Computed values

r²SCAN run on Mg₈PtAg₂ in C2/m (remark: metallic, and in good metals electrons carry most of the heat) finished: ratio of bulk modulus to shear modulus = 2.08, P-wave velocity V_P = 4.36 km/s, sound velocity v_T (shear mode) = 2.36 km/s, average elastic wave velocity v_m = 2.63 km/s, Debye temperature θ_D = 291 K, κ_L,min = 0.70 W/m-K
r²SCAN run on Y₂Co₂SnC in Immm finished: ħω_p = 3.23 eV, Fermi velocity v_F (rms) = 3.49 ×10⁵ m/s, product of electrical resistivity ρ and carrier mean free path λ = 18.0 ×10⁻¹⁶ Ω m², minimum plasma frequency = 2.77 eV, maximum plasma frequency = 3.82 eV, product of bulk resistivity and mean free path (ρ_0λ) along the optimal axis = 14.4 ×10⁻¹⁶ Ω m²
r²SCAN run on CoRh₂Se₂ in Ibam finished: Co 3d contribution to N(E_F) in states per eV per Co atom = 0.56, Rh 4d contribution to N(E_F) in states per eV per Rh atom = 0.57, Se 4p contribution to N(E_F) in states per eV per Se atom = 0.18
r2SCAN shifted to the HSE06 gap run on Cd₅(AsO₄)₃Cl in P6₃/m finished: refractive index for 589 nm light polarised normal to the c axis = 1.92, c-axis refractive index at 589 nm = 1.90
r²SCAN run on CsAcF₄ in P4/mmm finished: Bader volume averaged over Cs sites = 34.4 Å³, Bader volume averaged over Ac sites = 21.7 Å³, Bader volume averaged over F sites = 16.4 Å³
r2SCAN+U+rVV10 run on BaPb₂MnBr₈ in P2/m finished: electric field gradient (EFG) V_zz at barium nuclei = 7.13 ×10²¹ V/m², Ba quadrupolar asymmetry parameter η_Q = 0.60, Ba quadrupolar coupling constant C_Q (absolute value) = 40.7 MHz, max. NQR freq. (Ba) = 21.5 MHz, electric field gradient (EFG) V_zz at lead nuclei = 3.74 ×10²¹ V/m², Pb quadrupolar asymmetry parameter η_Q = 0.78
r²SCAN run on Mg₄NiGa₃ in Pmm2 finished: C11 = 64.3 GPa, C12 = 47.3 GPa, C13 = 37.1 GPa, C22 = 134 GPa, C23 = 44.0 GPa, C33 = 129 GPa
r²SCAN run on Ti5VZn4 in P4/mmm finished: largest local spin moment inside an integration sphere = 1.92 μB
r²SCAN run on TiMn₃Pd₁₂ in P4/mmm finished: G-modulus = 62.2 GPa, E = 166 GPa, Poisson coefficient = 0.34, ρ_calc = 10.4 g cm⁻³, incompressibility K = 169 GPa, A_U = 1.2
r2SCAN+rVV10 shifted to the HSE06 gap run on C₆H₆O₇ in P2₁2₁2₁ finished: long-wavelength index of refraction = 1.60, electronic contribution to the dielectric constant = 2.55, 589 nm refractive index = 1.61, birefringence Δn at long wavelengths = 0.150, 589 nm birefringence = 0.158, Abbe coefficient = 62
r²SCAN run on AgAuZn in P-6m2 finished: DOS at the Fermi level (SOC included) = 0.27 per eV per atom
r²SCAN run on La₈RuAu₂ in C2/m finished: formation energy = -0.40 eV per atom
r²SCAN run on Hf3Zr2Ge3 in P63/mcm finished: Ge 4p PDOS per atom integrated over occupied states = 3.1, band center ε_4p − E_F of occupied Ge states = -3.14 eV
HSE06 run on Na₂CaRuO₄ in Imma finished: calculated bandgap = 2.41 eV
r2SCAN+rVV10 run on RbTlThBr6 in P-31c finished: average partial charge on rubidium by Bader partitioning = 0.86 e, average partial charge on thallium by Bader partitioning = 0.74 e, average partial charge on thorium by Bader partitioning = 2.46 e, average partial charge on bromine by Bader partitioning = -0.68 e
r²SCAN run on Y3MgAgAu2Al2 in Amm2 finished: volume = 21.6 A^3/atom